{"formula": "niobium–rhodium interface formed by joining the bcc Nb(110) and fcc Rh(111) surfaces", "case": "stack order bottom → top, 9:11 coincidence-lattice match, strained by at most 0.3%, twist angle 5° between consecutive crystals' close-packed rows", "xc": "r²SCAN", "remark": "an idealized interface", "interfacial spacing for rhodium on top of niobium [Å]": 2.23, "shortest Nb–Rh distance across the interface between the lower Nb and upper Rh slabs [Å]": 2.63}